PBE+D3(BJ) predicts that W$_{2}$S$_{3}$Se (space group P3m1, no. 156) ((0001)-plane biaxial strain: +1.2%) has a calculated E$_{g}$ of 0.8 eV.

B3LYP predicts that CsMnCl3 (space group R3m) has a magnetization M of 0.3 μB per atom.